Simulation summary

[DFT-PBEsol] CoVO4 (C2/m), (100) surface, 11.0 Å film: valence band maximum below the vacuum level = 7.54 eV
[BLYP] SrGeF, slab model of the (11-20) surface, thickness ≈ 8 Å, indices referred to the ordered cell, Sn substituted for the outermost Ge: valence band maximum below the vacuum level = 2.92 eV
[DFT-r2SCAN] Mg2AgGaS4 (I-42m), (100) surface, 14.2 Å film: valence band maximum below the vacuum level = 6.51 eV
[r2SCAN+D3(BJ)] RhAsS (P213), (001) surface, 8.6 Å film: valence band maximum below the vacuum level = 5.12 eV
[DFT-r2SCAN] LuSF (R-3m), (11-20) surface, 7.8 Å film: valence band maximum below the vacuum level = 5.75 eV
[HISS+SOC] LuNbO4 (001) (C2/m, monoclinic), 13.5 Å thick layer: valence band maximum below the vacuum level = 9.10 eV
[DFT-HSE06] Cs5AgBr4 (110) (I4/mmm, tetragonal), 10.8 Å thick layer: valence band maximum below the vacuum level = 3.68 eV
[r2SCAN+SOC] Mg2Nb2O7 (110) (C2/m, monoclinic), 5.2 Å thick layer: valence band maximum below the vacuum level = 7.52 eV